Mg6PtAg2 [P-3m1], (10-10) surface, 12.2 Å film / r²SCAN / E<sub>surf</sub> 0.9 J/m^2
tantalum [Im-3m, No. 229], substitutional Y, 1/32 substitution / PBEsol / average DOS within approximately ±0.4 eV of the Fermi level 1.292 states/eV per atom
LaNi<sub>2</sub>Ga [P6<sub>3</sub>/mmc, No. 194], (10-10) surface plane, thickness t = 3.6 Å / PBEsol / WF 3.1 eV
tin monosulfide [Cmc2<sub>1</sub>, No. 36], two-dimensional structure, 1-layer slab / r2SCAN+rVV10 / cleavage energy E<sub>cl</sub> 0.5 J/m^2
K2Ca2PAs [P4mm] / HSE06 / computed largest gap near E<sub>F</sub> 2.232 eV / computed energy separation between the highest filled and lowest empty states 2.232 eV
SrAgIn2 [R-3m] / PET-MAD-S 1.6 (machine-learned potential) / lowest zone-center optical phonon frequency (negative if imaginary) 48.45 1/cm
Cd3S2Te [Imm2] / r2SCAN+SOC / computed minimum vertical band gap 0.895 eV
Pd<sub>5</sub>CuAs [P4/mmm, No. 123], neutral Pd monovacancy (11-fold site), calculated in a cell of 28 atoms / r2SCAN-L / average DOS within approximately ±0.4 eV of the Fermi level 0.581 states/eV per atom
Ta<sub>3</sub>CN<sub>2</sub> [P-6m2, No. 187], S substitutional on N (site 1 of 2), 1/16 substitution / OFR2 (remark: doubtful: it includes the strain energy of another functional's geometry) / substitution energy 1.8 eV
Sc4ZrRh5 [P4/mmm], (110) surface, 9.0 Å film / HSE06 / average DOS within approximately ±0.2 eV of the Fermi level 0.449 states/eV per atom
NaC [Immm], Ba substituting for Na, 1 in 16 / WC (remark: doubtful) / net magnetic moment of the simulation cell (spin only) 0.479 Bohr magnetons / maximum local spin moment 0.070 Bohr magnetons
Zr<sub>2</sub>MoGe<sub>6</sub> [C222, No. 21], neutral Mo-on-Zr antisite, 36-atom simulation cell, with respect to the elemental phases / HSE06 (remark: doubtful: it includes the strain energy of another functional's geometry) / formation energy E<sub>f</sub> 1.7 eV